wurtzite GaN (P63mc, #186), point defect Os_Ga, charge 0, spin 1/2, about Cs symmetry, nucleus: Ga with 4 N at 1.95 to 1.96 Å, 3.21 Å from the atom with the most spin by HSE06 hybrid DFT → e²qQ/h for ⁶⁹Ga 4.25 MHz, ηQ 0.60, Voronoi atomic spin population ρ 0.008 electrons, atomic s spin population ρs (PAW sphere) 0.004 electrons, site-projected net spin of p character (PAW sphere) 0.004 electrons, d contribution to the site's PAW-sphere spin magnetisation 0.001 electrons
β-Ga2O3, point defect Bi_Ga, charge +1, spin 1/2, on the Ga site with 6 O at a mean 2.00 Å, about Cs symmetry, nucleus: Ga with 4 O at 1.81 to 1.85 Å, 3.44 Å from the atom with the most spin, mean of 2 alike by r2SCAN on HSE06 geometries → e²qQ/h for ⁶⁹Ga -25.2 MHz, Voronoi atomic spin population ρ 0.004 electrons